Computed values

We ran optPBE-vdW on RuPtO4 (Cmmm, orthorhombic) (pressure: 6 GPa) and found that its N(E) within ~0.2 eV of EF is 0.667 states/eV per atom. We ran DFT-LDA on BaLaPd2P2 (P-3m1, trigonal) and found that its N(E) within ~0.2 eV of EF is 0.262 states/eV per atom. We ran WC on La5YIn2N2 (I4/mmm, tetragonal) and found that its N(E) within ~0.2 eV of EF is 0.535 states/eV per atom. We ran r2SCAN+SOC on Ca4Zn (I4/m, tetragonal) (in the unit cell of Sr4Zn) and found that its N(E) within ~0.2 eV of EF is 0.916 states/eV per atom.